{"compound": "rutile TiO2", "space_group": "No. 136", "system": "Ga(Ti)–V(O) complex, charge +2, spin 1/2, about C1 symmetry, nucleus: O with 1 Ga at 2.02 Å and 2 Ti at 2.14 to 2.18 Å, with the most spin", "method": "HSE06", "smallest-magnitude principal value of the ¹⁷O hyperfine tensor [MHz]": 77.5, "¹⁷O HFC principal value A_ii (second largest in magnitude) [MHz]": 79.3, "principal component of A(¹⁷O) with the largest absolute value [MHz]": -319, "core-polarization contribution to the ¹⁷O isotropic hyperfine coupling constant [MHz]": 114}
{"compound": "GaN(10-10), with one OH on each top Ga and one H on each top N", "system": "etch step *Ga + *NH2 + HBr(g) → *Ga-Br + NH3(g) (HBr turning NH2 into NH3; once the site has reacted with 1 HBr), 0.99 nm² cell", "method": "RPBE//r2SCAN+rVV10", "remark": "not checked against measurements; other bonds change too", "ΔE (separated reactants → separated products) [eV]": 0.00, "overall reaction energy at the best site identified (reactants and products both separated) [eV]": 0.21}
{"compound": "non-crystalline Ga-Zn oxide of metal composition Ga:Zn = 1:1", "system": "Zn atom (with a share of the trapped electrons; neighbours O at 1.87, 2.13 and 2.18 Å; nearest metal Ga at 2.48 Å; 1.41 Å from the defect) at an O vacancy (charge 0; the missing O was bonded to 1 Ga and 2 Zn; nearest metals Zn at 1.4 Å, Ga at 1.7 Å, Zn at 1.9 Å, Ga at 3.1 Å and Ga at 3.4 Å)", "method": "r2SCAN", "remark": "such values missed their lab check; a learned potential made the glass", "⁶⁷Zn quadrupole coupling C_Q (eQV_zz/h) [MHz]": -27.2, "η_Q": 0.62}
{"compound": "bilayer of GaSe-type GaInS2 (S-In-Ga-S from the bottom) on SnS2 in AbC AccA stacking", "system": "sites lettered from the bottom, anions in capitals, strained to a common lattice", "method": "rev-vdW-DF2", "remark": "not checked against measurements", "van der Waals gap (distance between facing atomic planes) [Å]": 2.979, "ΔV (top vacuum − bottom vacuum) [mV]": 412.6, "interlayer shear mode of rigid layers [cm-1]": 17.3, "rigid-layer LBM frequency [cm-1]": 30.6}
{"compound": "reactant adduct in the vapor-phase protolysis step ScBr3 + PH3 → Sc(PH2)Br2 + HBr", "system": "singlet", "method": "r2SCAN-D4//ωB97X-D3(BJ)", "remark": "not checked against measurements", "H − H(separated reactants) at 298 K [kJ/mol]": -92.5}
{"compound": "Ti2AlN", "space_group": "No. 194", "system": "Ir interstitial migration", "method": "r2SCAN", "magnetic moment of Ir in the lowest-energy state [μ_B]": 0, "relaxation volume in the lowest-energy state [Å3]": 12.4, "d_min(Ir-Al) in the lowest-energy configuration [Å]": 2.28, "d_min(Ir-Ti) in the lowest-energy configuration [Å]": 2.58}
{"compound": "breaking of the germanium–silicon bond of GeH(OH)2-SiH3, a cluster mimicking SiGe, by the F⁻ anion with the NH4⁺ cation in water", "system": "3 further explicit waters, etchant at 1 mol/L, its parts already together, associative path", "method": "ωB97M-V/C-PCM//B3LYP-D4", "remark": "this method missed its lab check; the change with temperature is unreliable; ωB97M-V's barriers for Ge and SiGe are far above those from measured etch rates", "lg(k/s⁻¹) per bond from Eyring theory at 80 °C and c(preassociated etchant) = 1 mol/L": -8.1}
{"compound": "Cu replacing Ta at the (10-12) twin boundary in TaN with the WC structure", "system": "one solute atom per 0.69 nm²", "method": "RPBE", "remark": "not checked against measurements", "Rice-Wang change in work of separation per solute atom, solute at its most stable site on either fracture surface (negative if embrittling) [eV]": -1.29}
{"compound": "zinc blende AlN with Zn on 12.5% of the cation sites and Sn on 12.5% of the cation sites", "system": "stress-free, one quasi-random Al36Zn6Sn6N48 cell", "method": "r2SCAN+rVV10", "mean Bader net atomic charge on aluminum [e]": 2.49, "mean Bader net atomic charge on tin [e]": 2.00, "mean Bader net atomic charge on zinc [e]": 1.08, "mean Bader net atomic charge on nitrogen [e]": -2.25}
{"compound": "Si(OSiH3)(OH)2–OSiH3 + H2O (aqueous Si–O cleavage, SiO2 cluster model)", "system": "2 further explicit waters, in pure water, associative path", "method": "ωB97M-V/SMD//B3LYP-D4", "remark": "this method missed its lab check; the change with temperature is unreliable", "free energy of activation ΔG_act (80 °C, max. rise from reactants or any prior minimum) [kJ/mol]": 102.1, "base-10 logarithm of the per-bond Eyring rate (s⁻¹) in neat water at 80 °C": -2.2, "free energy of activation ΔG_act (160 °C, max. rise from reactants or any prior minimum) [kJ/mol]": 119.2, "base-10 logarithm of the per-bond Eyring rate (s⁻¹) in neat water at 160 °C": -1.4}
{"compound": "CH3C(O)CHC(CH2)O(ads) → CH3CCHC(CH2)O(ads) + O(ads) on Al-terminated Ni2Al3(10-11)", "method": "harmonic transition-state theory on RPBE//rev-vdW-DF2", "log10 k_f(200 °C) in s⁻¹": 9.4, "log10 k_f(300 °C) in s⁻¹": 10.1, "log10 k_f(400 °C) in s⁻¹": 10.7, "log10 of the backward rate constant in site⁻¹ s⁻¹ at 300 °C and unit coverages": 1.7}
{"compound": "aqueous half-reaction [Ru(NH3)3(H2O)4]⁴⁺ + e⁻ ⇌ [Ru(NH3)3(H2O)3]³⁺ + H2O", "method": "LC-ωPBE-D3(BJ)/SMD//B3LYP-D4 with no outer waters and a literature proton hydration energy", "remark": "the same calculation in ωB97M-V/SMD missed its lab check; the method's mean absolute error on like measurements is 0.44 V", "E⁰ vs. standard hydrogen electrode [V]": 3.23}